First-principles data

We ran MACE-MPA-0 (machine-learned potential) on Y4HfRh5 (space group P4/mmm) and found that its Voigt–Reuss–Hill shear modulus is 38.82 GPa, its Young's modulus (Voigt–Reuss–Hill average) is 104.6 GPa, its c11 is 166.5 GPa, its c12 is 89.05 GPa, its c13 is 84.90 GPa and its c33 is 178.6 GPa.
We ran MACE-MPA-0 (machine-learned potential) on monoclinic Sc2Zr2Fe2Si3Ge (space group Cm, monoclinic) and found that its Voigt–Reuss–Hill shear modulus is 73.40 GPa, its Young's modulus (Voigt–Reuss–Hill average) is 185.1 GPa, its highest zone-center phonon frequency of the computed cell is 403.6 1/cm, its ScZrFeGe2–ScZrFeSi2 mixing energy (C2/m endmembers as reference) is 17.22 meV per atom, its ν_H is 0.261 and its longitudinal wave speed c_L in a polycrystal is 6.416 km s⁻¹.
When Ta3VPt8Ni4 (space group I222) is calculated with MACE-MPA-0 (machine-learned potential), the Voigt–Reuss–Hill shear modulus is 102.3 GPa, the Young's modulus (Voigt–Reuss–Hill average) is 271.4 GPa, the highest zone-center phonon frequency of the computed cell is 203.5 1/cm, the TaPt2Ni–VPt2Ni mixing energy (I-4m2 endmembers as reference) is 10.33 meV per atom, the ν_H is 0.326 and the longitudinal wave speed c_L in a polycrystal is 4.840 km s⁻¹.
When rhombohedral AgSnBi (space group R-3m, rhombohedral) is calculated with MACE-MPA-0 (machine-learned potential), the Voigt–Reuss–Hill shear modulus is 7.55 GPa, the Young's modulus (Voigt–Reuss–Hill average) is 20.79 GPa, the c11 is 35.21 GPa, the c12 is 26.09 GPa, the c13 is 23.00 GPa and the c33 is 40.17 GPa.
We ran PBEsol on triclinic SrAs2SeS3 (space group P1, triclinic) and found that its Voigt–Reuss–Hill shear modulus is 7.24 GPa, its Young's modulus (Voigt–Reuss–Hill average) is 19.41 GPa, its highest zone-center phonon frequency of the computed cell is 398.0 1/cm, its SrAs2S4–SrAs2Se4 mixing energy (P1 endmembers as reference) is 0.309 meV per atom, its ν_H is 0.341 and its longitudinal wave speed c_L in a polycrystal is 2.844 km s⁻¹.
When rhombohedral Ti2Nb2C3N (space group R-3m, rhombohedral) is calculated with SevenNet-0 (machine-learned potential), the Voigt–Reuss–Hill shear modulus is 133.8 GPa, the Young's modulus (Voigt–Reuss–Hill average) is 346.8 GPa, the c11 is 451.2 GPa, the c12 is 190.4 GPa, the c13 is 211.1 GPa and the c33 is 418.3 GPa.
We ran PET-OMat-S (machine-learned potential) on monoclinic Fe3Ni2Cu (space group C2, monoclinic) and found that its Voigt–Reuss–Hill shear modulus is 59.99 GPa, its Young's modulus (Voigt–Reuss–Hill average) is 157.6 GPa, its highest zone-center phonon frequency of the computed cell is 281.5 1/cm, its ν_H is 0.314, its longitudinal wave speed c_L in a polycrystal is 5.109 km s⁻¹ and its transverse sound velocity v_t of the polycrystalline aggregate is 2.662 km s⁻¹.
When tetragonal TiMoN (space group I41md, tetragonal) is calculated with MACE-MPA-0 (machine-learned potential), the Voigt–Reuss–Hill shear modulus is 93.04 GPa, the Young's modulus (Voigt–Reuss–Hill average) is 246.6 GPa, the c11 is 483.8 GPa, the c12 is 164.3 GPa, the c13 is 189.5 GPa and the c33 is 224.1 GPa.
We ran MACE-MPA-0 (machine-learned potential) on tetragonal MgSc2Pd3 (space group P4/mmm, tetragonal) and found that its Voigt–Reuss–Hill shear modulus is 33.85 GPa, its Young's modulus (Voigt–Reuss–Hill average) is 90.59 GPa, its c11 is 122.0 GPa, its c12 is 83.09 GPa, its c13 is 77.38 GPa and its c33 is 120.1 GPa.
We ran PET-MAD-S 1.6 (machine-learned potential) on tetragonal Cd5SSe4 (space group I-4m2, tetragonal) and found that its Voigt–Reuss–Hill shear modulus is 15.34 GPa, its Young's modulus (Voigt–Reuss–Hill average) is 41.79 GPa, its c11 is 76.09 GPa, its c12 is 30.72 GPa, its c13 is 44.67 GPa and its c33 is 61.24 GPa.
When rhombohedral zinc cyanamide (ZnCN2) (space group R-3m, rhombohedral) is calculated with PBEsol, the Voigt–Reuss–Hill shear modulus is 33.00 GPa, the Young's modulus (Voigt–Reuss–Hill average) is 90.89 GPa, the c11 is 157.8 GPa, the c12 is 70.64 GPa and the c13 is 86.51 GPa.
When orthorhombic Nb2CN (space group Imm2, orthorhombic) is calculated with SevenNet-0 (machine-learned potential), the Voigt–Reuss–Hill shear modulus is 134.2 GPa, the Young's modulus (Voigt–Reuss–Hill average) is 346.9 GPa, the NbN–NbC mixing energy (P-6m2 endmembers as reference) is 23.38 meV per atom, the ν_H is 0.292, the longitudinal wave speed c_L in a polycrystal is 7.736 km s⁻¹ and the transverse sound velocity v_t of the polycrystalline aggregate is 4.194 km s⁻¹.